Calculated properties

Within r²SCAN, BaAl$_4$ (I4/mmm) is found to have a shear elastic modulus of 37 GPa and a modulus of elasticity of 91 GPa. Within r²SCAN, Ti$_2$Cu$_2$In (P4/mbm) is found to have a shear elastic modulus of 71 GPa and a modulus of elasticity of 180 GPa. NbPS (Immm) was studied in r²SCAN, where its shear elastic modulus equals 84.2 GPa and its modulus of elasticity equals 213 GPa. Within r²SCAN, LiScSi$_2$O$_6$ pyroxene (C2/c) is found to have a shear elastic modulus of 66 GPa and a modulus of elasticity of 166 GPa. Within r2SCAN+U, K$_2$Co$_2$O$_5$ (Cmce) is found to have a shear elastic modulus of 15 GPa and a modulus of elasticity of 39 GPa. Pa$_3$Ni$_3$Sb$_4$ (I$\bar{4}$3d) (NSP calculation) was studied in r2SCAN+rVV10, where its shear elastic modulus equals 70.4 GPa and its modulus of elasticity equals 179 GPa. GdCo$_3$Si$_2$ (P6/mmm) was studied in r²SCAN, where its shear elastic modulus equals 114 GPa and its modulus of elasticity equals 282 GPa. Within r²SCAN, SrPbI (P4/nmm) is found to have a shear elastic modulus of 16 GPa and a modulus of elasticity of 40 GPa. Within r²SCAN, GdBiSc$_2$O$_6$ (Pmn2$_1$) is found to have a shear elastic modulus of 80 GPa and a modulus of elasticity of 206 GPa. LaY$_2$Ir$_7$B$_2$ (R$\bar{3}$m) was studied in r²SCAN, where its shear elastic modulus equals 85 GPa and its modulus of elasticity equals 226 GPa. delafossite copper tantalum nitride (R$\bar{3}$m) was studied in r²SCAN, where its shear elastic modulus equals 67 GPa and its modulus of elasticity equals 183 GPa. CeNi$_4$B (P6/mmm) was studied in r²SCAN, where its shear elastic modulus equals 78 GPa and its modulus of elasticity equals 203 GPa. Within r2SCAN+rVV10, Cu$_2$ThSe$_4$ (Cccm) is found to have a shear elastic modulus of 20 GPa and a modulus of elasticity of 54 GPa. ZrV$_3$P$_2$ (Pmn2$_1$) (NSP calculation) was studied in r²SCAN, where its shear elastic modulus equals 114 GPa and its modulus of elasticity equals 286 GPa. beta2-Na2ThF6 was studied in r2SCAN+rVV10, where its shear elastic modulus equals 30 GPa and its modulus of elasticity equals 79 GPa. Sr$_2$NiSi (P6$_3$/mmc) was studied in r²SCAN, where its shear elastic modulus equals 9 GPa and its modulus of elasticity equals 24 GPa.